Re_Si in beta-Si3N4 in P63/m (total magnetization (μB): 1 for q = -2, 0 for q = -3) was studied in HISS (remark: one charge is never the lowest (negative U); such barriers missed their lab check, and real ones can be far lower), where its ΔE_b for electron capture, q = -2 (classical, from potential energy curves along the configuration coordinate) equals 1.15 eV and its Marcus barrier for electron capture in charge state -2 equals 0.50 eV.
Within HSE06-D3//r²SCAN+rVV10, ZrCl4 on a-SiO2 with 2.1 Me3SiO and 2.1 OH per nm² (molecular adsorption, coverage 0.69 nm⁻²) (remark: not checked against measurements; distant slab atoms move, so it may depend on the cell's size; one small patch, and a learned potential made the glass; the surface is metastable, as it has a lower form) is found to have an energy of adsorption, negative when adsorption is favorable of -1.52 eV.
Within HSE06, V_O + 2 N (replacing 2 O beside the vacancy) near the a-InGaZnO4/a-SiO2 interface (model no. 2) (d_int = 2.3 Å (in a-InGaZnO4, from interface #1)) (remark: one site in one model; its depth differs with its charge) is found to have a net spin moment of the cell at charge +2 of 0.00 Bohr magnetons.
Within r²SCAN, MgF2(101) surface in P42/mnm (tetragonal rutile structure, 17.7 Å slab cleaved where the atomic layers lie 1.00 Å apart, both surfaces ending in F, optimized (1×1) geometry, Mg site 0.77 Å inward from the outermost surface atom) is found to have an outward displacement from the ideal bulk position of -0.04 Å, an in-plane displacement from the bulk position of 0.15 Å, a partial charge from Bader analysis of 1.73 e and a d_min(Mg-F) of 1.889 Å.
Within ωB97M-V//ωB97X-D3(BJ), the gas-phase dissociative electron attachment e⁻ + MoO2F2 → MoO2F + F⁻ (remark: not checked against measurements) is found to have a thermochemical threshold at 0 K of 2.22 eV.
An O atom (bonded to 2 In and 2 Zn; 3.73 Å from the defect) at interstitial H (charge -1; as H on metal; nearest metals In at 1.7 Å, Ga at 1.9 Å, Zn at 2.9 Å, Ga at 3.0 Å and Ga at 3.2 Å) in amorphous In-Ga-Zn oxide (In:Ga:Zn = 3:1:2) was studied in LAK on r²SCAN geometries (remark: such values missed their lab check; a learned potential made the glass; usually not the lowest form at this charge; the sign means little, as η is near 1), where its ¹⁷O quadrupole coupling constant (C_Q) equals 1.82 MHz.
An O atom (neighbours Ga at 1.87 Å (which has 4 O), Zn at 1.97 Å (2 O), Zn at 1.99 Å (4 O), Zn at 2.17 Å (4 O); 2.87 Å from the defect) at an O vacancy (charge +1; the missing O was bonded to 1 Ga and 2 Zn; nearest metals Zn at 1.5 Å, Ga at 2.0 Å, Zn at 2.8 Å, Ga at 3.0 Å and Zn at 3.1 Å) in amorphous Ga-Zn oxide (Ga:Zn = 2:1) was studied in HSE06 on r²SCAN geometries (remark: a learned potential made the glass; this form is never the stable one in HSE06), where its s-like net spin within the atom's PAW radius equals 0.008 electrons and its spin-up minus spin-down p occupancy of the atom's PAW sphere equals 0.053 electrons.
An O atom (bonded to 2 In and 2 Zn; to 1 In and 2 Zn without the defect; 3.11 Å from the defect) at an O vacancy (charge 0; the missing O was bonded to 3 In and 1 Zn; nearest metals In at 1.5 Å, In at 2.0 Å, Zn at 2.8 Å, In at 2.8 Å and In at 3.3 Å) in low-density a-InGaZnO4 (ρ = 5.24 g/cm³) was studied in r²SCAN (remark: not checked against measurements; a learned potential made the glass; with the core hole its sign may differ), where its initial-state O 1s binding energy relative to the average for oxygen in the defect-free film equals -0.66 eV and its O 1s binding energy shift in the initial-state approximation, relative to the same atom without the defect equals -0.16 eV.
Within r²SCAN+rVV10, bismuth-doped ZrO2, monoclinic P21/c polymorph, 12.5% cation-site substitution, 3.12% of O sites vacant as compensation (zero stress, one Zr28Bi4O62 special quasirandom structure (SQS)) (remark: not checked against measurements; the monoclinic phase is strongly distorted) is found to have an average high-frequency dielectric constant ε_∞ of 5.00.
the formation of the SiH3⁺/Se(SiH3)⁻ ion pair in electron collisions with free Se(SiH3)2 molecules was studied in B2GP-PLYP-D3(BJ)//ωB97X-D3(BJ) (remark: not checked against measurements), where its thermochemical threshold at 0 K equals 8.69 eV.
Mo_Ni in NiAl(110) (Al/Ni-terminated, site depth 2.1 Å) was studied in BEEF-vdW on rescaled rev-vdW-DF2 geometries (remark: the same calculation in rev-vdW-DF2 missed its lab check on pure metals), where its Mo-on-Ni substitutional formation energy E_form with chemical potentials from the elemental solids (Ni ferromagnetic) equals 1.94 eV and its segregation energy ΔE_seg referenced to a like site 4.2 Å beneath the surface (negative values favour this site) equals 0.27 eV.
Within ωB97M-V//ωB97X-D3(BJ), the gas-phase dissociative ionization e⁻ + Ru(Me-amd)2(CO) → Ru(Me-amd)(CO)⁺ + Me-amd + 2 e⁻ (Me-amd: N,N'-dimethylacetamidinato) (remark: not checked against measurements) is found to have a thermochemical threshold at 0 K of 9.99 eV.
An ordered monolayer of the carboxylic acid C13H10O2 (R-COOH → RCOO* + ½ H2, R = biphenyl-4-yl) on pristine TiN(100) (molecules packed at 3.2 per nm², 2 to a cell) was studied in r²SCAN+rVV10 on rev-vdW-DF2 geometries (remark: this kind of calculation missed its lab check; such changes were mostly too negative), where its coating-induced work function change equals 0.24 eV.
one Ag atom on unsupported monolayer 1H-MoS2 with a 21.8° tilt boundary of pentagon-heptagon pairs, S-S bonded (as adsorbed, periodic sheet model with 120 atoms) was studied in r²SCAN+rVV10 (remark: the cell has a second, opposite boundary; the spin state depends on the k-mesh), where its highest occupied molecular orbital (HOMO) energy with respect to the vacuum on the atom's side of the sheet equals -5.25 eV and its LUMO energy referenced to vacuum at the atom-bearing face equals -5.19 eV.
Within rev-vdW-DF2 on r²SCAN+rVV10 geometries, the reaction Se-Se + HF → Se-F + H-Se of one molecule with one Se-Se bond in a-GeSe2 (at one 2.31 Å bond picked as typical, with the attacked Se bonded to 1 Se and 1 Ge, and the leaving Se to 1 Se and 1 Ge at an angle of 100° to the bond) (remark: the same calculation in r2SCAN+rVV10 missed its lab check on reaction energies; a learned potential made the glass; the attacked bond doesn't fully break) is found to have a Δ_rE relative to the infinitely separated molecule and glass, negative if exoergic of 1.41 eV.
Within r²SCAN+rVV10, the reaction Hf-O + NH3 → Hf-NH2 + H-O of one molecule with one Hf-O bond in a-HfO2 (attack on Hf bonded to 6 O, cleaving one typical 2.25 Å bond to O that links 3 Hf, at 106° and 140° to that bond) (remark: this method missed its lab check on reaction energies; a learned potential made the glass; other bonds change too; the search is unsure in glasses with a metal; the attacked bond doesn't fully break) is found to have a reaction free energy (25 °C, 1 bar of each gas) of 1.85 eV, a reaction free energy (400 °C, 1 bar of each gas) of 2.50 eV and a reaction free energy (900 °C, 1 bar of each gas) of 3.33 eV.
Within HSE06 on r²SCAN geometries, a Zn atom (bonded to 4 O at 1.94 to 2.06 Å) in non-crystalline In–Ga–Zn oxide with [In]:[Ga]:[Zn] = 1:3:2 (undefected host, quenched structure no. 1) (remark: such values missed their lab check; a learned potential made the glass) is found to have a ⁶⁷Zn quadrupolar coupling constant C_Q of 19.5 MHz.
Within ωB97M-V//ωB97X-D3(BJ), anion dissociation (LaI3⁻ → LaI2⁻ + I, gas phase) (remark: not checked against measurements) is found to have an energy of dissociation at 0 K of 4.13 eV.
Within scalar-relativistic ωB97M-V, an isolated pair of neutral O and K atoms (lowest electronic state found, head-on collision, by centre-of-mass energy) (remark: not checked against measurements) is found to have a minimum interatomic separation R_min in a collision at 1 eV of 1.507 Å, a minimum interatomic separation R_min in a collision at 3 eV of 1.401 Å, a minimum interatomic separation R_min in a collision at 10 eV of 1.183 Å, a minimum interatomic separation R_min in a collision at 30 eV of 0.965 Å, a minimum interatomic separation R_min in a collision at 100 eV of 0.749 Å and a minimum interatomic separation R_min in a collision at 300 eV of 0.559 Å.
an adsorption layer of CH3 on the molybdenum/nitrogen-terminated (001) facet of beta-phase Mo2N (surface cell area 1.08 nm²) was studied in rev-vdW-DF2 (remark: not checked against measurements; the surface itself rearranges; at best metastable in rev-vdW-DF2; lies above a mixture of thinner and denser layers in rev-vdW-DF2), where its average chemisorption or physisorption energy per adsorbate at 12.0 per nm², negative if bound equals -1.31 eV.
gaseous acac (name: the neutral radical of the acetylacetonato ligand) was studied in ωB97M-V//ωB97X-D3(BJ), where its energy of the rearranged cation relative to the cation at the neutral geometry equals -1.51 eV and its energy change of the anion on relaxation from the neutral geometry equals -0.27 eV.
a bilayer of WSSe (S-W-Se from the bottom) on WSSe (Se-W-S from the bottom) in AbA CbC stacking (anion positions in capital letters, lowest atomic plane first) was studied in r²SCAN+rVV10 (remark: not checked against measurements), where its VBM at Γ relative to the vacuum level above equals -4.769 eV, its fraction of the VBM state localized on layer 1 from the bottom equals 50 %, its fraction of the VBM state localized on layer 2 from the bottom equals 50 %, its E_C(K) − E_vac,top equals -3.472 eV, its layer 1 contribution to the CBM (layers counted from the bottom) equals 50 % and its layer 2 contribution to the CBM (layers counted from the bottom) equals 50 %.
Within PBEsol ΔSCF on r²SCAN+rVV10 geometries, an N atom (in N2; bonded to N) of reacted N2O (split into N2 (on Co) and O (on Si)) on adsorbate-free CoSi2(111) cut to expose an intact Si-Co-Si sandwich layer (surface coverage 0.91 nm⁻²) (remark: its lab check passed, but had no case like this; other products may be lower) is found to have a N 1s BE (vs. E_F, one-point calibration to experiment) of 398.59 eV.
Within harmonic transition-state theory on RPBE//rev-vdW-DF2, MoCl4(ads) → MoCl3(ads) + Cl(ads) on Mo(110) at a B precoverage of 23.2 nm⁻² (surface cell area 1.12 nm²) (remark: an adsorbed state may be short-lived; the barrier may be too low, as DFT didn't follow the whole path; may be too fast, as any rise to the separated fragments isn't counted) is found to have a log10 k_fwd (s⁻¹) at 200 °C of 5.5, a log10 k_fwd (s⁻¹) at 300 °C of 6.9 and a log10 k_fwd (s⁻¹) at 400 °C of 7.8.
a freestanding (112)-oriented tetragonal Hf0.5Zr0.5O2 (P42/nmc) thin film with a thickness of 8 cation layers (indices in the a, b, c = 3.6, 3.6, 5.2 Å setting, Hf/Zr alternating plane by plane, after adsorption of 3 NH3 per side per 37 Å² cell) was studied in LDA on r²SCAN+rVV10 geometries (remark: not checked against measurements), where its total energy of the corresponding bulk phase relative to the bulk m-phase (P21/c) equals 84.7 meV per cation.
Within ωB97X-D3(BJ), the reactant complex of the gas-phase ligand exchange Rh(C2H4)2(acac) + Al(CH3)3 → Rh(C2H4)2(CH3) + Al(acac)(CH3)2 (singlet; acac: acetylacetonate) is found to have a d(Al–O) for the bond formed by the reaction of 1.98 Å and a Mayer bond order of the Al–O bond formed in the reaction of 0.39.
The reaction SiH2I2(g) → SiH2I* + I* (dissociative adsorption) at the two atoms of one dimer (bare Si and bare Si) on 2×1-reconstructed Si(001), otherwise H-terminated (2.36 nm² surface cell) was studied in rev-vdW-DF2//r²SCAN+rVV10 (remark: not checked against measurements), where its energy of adsorption before reaction, with negative values for bound states equals -0.65 eV and its reaction energy ΔE, separated reactants → product equals -2.59 eV.
Within HSE06 ΔSCF on r²SCAN geometries, a nearest-neighbor Ge_Al–Si_Al pair in alpha-Al2O3 in R-3c (charge -2, atom: O with 1 Si at 1.63 Å and 2 Al at 1.84 to 1.86 Å, 1.6 Å from the defect) (remark: such values missed their lab check) is found to have an O 1s core-level binding energy shift from the defect-free crystal of -0.17 eV.
gaseous Fe(CO)3(NCMe) (name: (acetonitrile)tricarbonyliron) was studied in ωB97M-V//ωB97X-D3(BJ) (remark: spin-contaminated), where its energy change of the anion on relaxation from the neutral geometry equals -0.36 eV.
One NH3 molecule in a-Si4O5N2 was studied in r²SCAN+rVV10 (remark: not checked against measurements; a learned potential made the glass; in some cells a lower path may be missing, or one of the path's saddles is unconfirmed, so the barrier may be too low), where its median permeation activation energy E_P (5 cells, maximum along the most favorable pathway through the glass, measured from the free gas) equals 0.91 eV, its ZPVE-corrected permeation energy barrier (top of the easiest percolation path through the glass, free gas taken as zero, median over 5 cells) equals 1.09 eV, its activation energy for diffusion, from the most stable site to the top of the easiest path through the glass (median of 5 cells) equals 2.09 eV and its diffusion barrier including zero-point energy, from the lowest-energy site to the top of the easiest path through the glass (median over 5 cells) equals 2.11 eV.
the aqueous cleavage of the Ge-Si bond of Ge(OSiH3)3-SiH3 (a cluster model of SiGe under its native oxide) by F⁻ (explicit solvation by 3 further H2O, 1 mol dm⁻³ etchant, by an associative mechanism) was studied in LC-ωPBE-D3(BJ)/SMD//B3LYP-D4 (remark: this method missed its lab check; B3LYP-D4 and ωB97M-V disagree, so the saddle may be misplaced; ωB97M-V's barriers for Ge and SiGe are far above those from measured etch rates), where its activation free energy at 25 °C (largest rise from the reactants or any earlier minimum) equals 181.5 kJ mol⁻¹ and its common logarithm of the transition-state theory (TST) rate per bond per second in 1 molar etchant at 25 °C equals -19.0.
the reaction CCCHCHCHCHCHO* → CHCHCHCHCHCC* + O* on Cu(111) was studied in harmonic transition-state theory on rev-vdW-DF2 (remark: this method missed its lab check on barriers), where its log10 k_fwd (s⁻¹) at 200 °C equals -5.4, its log10 k_fwd (s⁻¹) at 300 °C equals -2.1, its log10 k_fwd (s⁻¹) at 400 °C equals 0.2 and its log10 of the backward rate constant in site⁻¹ s⁻¹ at 300 °C and unit coverages equals 5.0.